crystal; space group; system; theory; remark; specific surface energy [J/m²]
In2IrCa(001) surface; Cmcm, orthorhombic; 8.0 Å film; DFT-HSE06; doubtful: it includes the strain energy of another functional's geometry; 1.01
ReBaF6(11-20) surface; R-3m, rhombohedral; 11.2 Å film; DFT-HSE06; -; 0.20
NbRuGe; P-6m2; (11-20) surface, 4.2 Å film; DFT-PBEsol; -; 2.28
Ba2MgSn6; P-3m1; (10-10) surface, 12.0 Å film; PET-MAD-S 1.6 (machine-learned potential); -; 0.39
LaHfRh2; P4/mmm; (110) surface, 6.9 Å film; PET-MAD-S 1.6 (machine-learned potential); -; 1.34
Co2Ge3(010) surface; C2/c, monoclinic; 9.9 Å film; DFT-HSE06; doubtful: it includes the strain energy of another functional's geometry; 1.25
Lu2ZrO5; Cmcm; (001) surface, 5.4 Å film; HISS+SOC; doubtful: it includes the strain energy of another functional's geometry; 1.57
ordered Cs0.2Rb0.8Br(110) surface; I4/mmm, tetragonal; 3.5 Å film; DFT-r2SCAN; -; 0.12
SnBa4P(101) surface; P4/mmm, tetragonal; 13.7 Å film; DFT-PBEsol; -; 0.36
Sn2ZnNi4Y(11-20) surface; R-3m, rhombohedral; 10.5 Å film; DFT-r2SCAN; -; 1.36
Sr2Au2Sb; Immm; (010) surface, 9.9 Å film; mBEEF; doubtful: it includes the strain energy of another functional's geometry; 0.39
rubidium iodate(110) surface; Pmn2_1, orthorhombic; 10.9 Å film; MACE-MPA-0 (machine-learned potential); -; 0.24
PtKRbTe2(100) surface; Imm2, orthorhombic; 6.0 Å film; DFT-PBEsol; -; 0.69
HfTiCrN3(11-20) surface; P3m1, trigonal; 6.1 Å film; DFT-r2SCAN; "not the ground state; doubtful: it includes the strain energy of another functional's geometry"; 2.73
CdSiN2; Pna21; (010) surface, 16.7 Å film; SevenNet-0 (machine-learned potential); -; 1.51
Na2SrO2; P-3m1; (11-20) surface, 7.5 Å film; TM; doubtful: it includes the strain energy of another functional's geometry; 0.97
Heusler NbNi2Ga; Fm-3m; (110) surface, 4.2 Å film; DFT-PBEsol; -; 2.05
Si4C3Ge(010) surface; Pmn2_1, orthorhombic; 11.5 Å film; DFT-r2SCAN; -; 1.31
Au4Si(001) surface; C222_1, orthorhombic; 3.9 Å film; HSE12s; doubtful: it includes the strain energy of another functional's geometry; 1.10
ZrY2N3(10-10) surface; P-3m1, trigonal; 8.7 Å film; PET-OMat-S (machine-learned potential); -; 1.94
Na2KP(010) surface; Pmmn, orthorhombic; 12.8 Å film; vdW-DF3-opt2; doubtful: it includes the strain energy of another functional's geometry; 0.36
AlRu3Ti2(101) surface; P4/mmm, tetragonal; 8.6 Å film; N12; -; 3.02
Ga2FeY8(110) surface; C2/m, monoclinic; 9.5 Å film; DFT-PBEsol; -; 1.07
Ir3Ti4(001) surface; P-1, triclinic; 11.7 Å film; DFT-r2SCAN; -; 2.05
Rb2SiF6; Fm-3m; (110) surface, 8.9 Å film; DFT-PBEsol; -; 0.18
Al6Cu7(10-11) surface; R-3m, rhombohedral; 12.4 Å film; PET-OMat-S (machine-learned potential); -; 1.19
ordered Rb0.8K0.2F(100) surface; I4/mmm, tetragonal; 3.9 Å film; DFT-PBEsol; -; 0.30
Pd2LaSbP(100) surface; P4/nmm, tetragonal; 6.7 Å film; DFT (LDA); doubtful: it includes the strain energy of another functional's geometry; 1.19
MnCaAsH(100) surface; P4/nmm, tetragonal; 3.8 Å film; PBEsol+SOC; -; 1.24
Ni2PdCo(11-20) surface; P-6m2, hexagonal; 7.7 Å film; BEEF-vdW; doubtful: it includes the strain energy of another functional's geometry; 1.83
Zn2PdTi(110) surface; F-43m, cubic; 8.6 Å film; r2SCAN+SOC; -; 1.65
AlYMgGe2(11-20) surface; P3m1, trigonal; 4.2 Å film; DFT (LDA); doubtful: it includes the strain energy of another functional's geometry; 1.05